compound  case  functional  remark  local magnetic moment on the Ag atom from Hirshfeld partitioning [μB]  total magnetisation [μB]
one Ag atom on unsupported monolayer 1H-MoS2 with a 21.8° tilt boundary of pentagon-heptagon pairs, S-S bonded  where it lands  r²SCAN+rVV10  the spin state depends on the k-mesh  0.00  3